{"formula": "cubic Y2O3", "case": "substitutional iron on the yttrium site (Fe_Y), charge -2, spin 3/2, on the Y site with 6 O at a mean 2.28 Å, about C1 symmetry, nucleus: Y with 6 O at 2.23 to 2.35 Å, 3.27 Å from the atom with the most spin", "xc": "PBEsol on HSE06 geometries", "remark": "hardly checked against measurements for such a metal; the isotropic part lacks core polarization", "⁸⁹Y Fermi contact coupling a_iso [MHz]": 4.70, "⁸⁹Y uniaxial hyperfine constant (A∥ − a_iso)/2 [MHz]": 0.18}